Computed values

When monoclinic titanium monoxide [C2/m, monoclinic] is calculated with Boltzmann equation in r2SCAN+U, the proportion of κ$_{lat}$ due to intermode phonon tunnelling at 300 K (Boltzmann transport, r²SCAN+U) is 1.00 % and the average phonon linewidth-to-frequency ratio at 300 K from the Boltzmann transport equation with r2SCAN+U is 0.70 %.

When WZrO$_{4}$ [I4$_{1}$/amd, tetragonal] is calculated with Boltzmann equation in r2SCAN+U, the proportion of κ$_{lat}$ due to intermode phonon tunnelling at 300 K (Boltzmann transport, r²SCAN+U) is 7.70 % and the average phonon linewidth-to-frequency ratio at 300 K from the Boltzmann transport equation with r2SCAN+U is 2.43 %.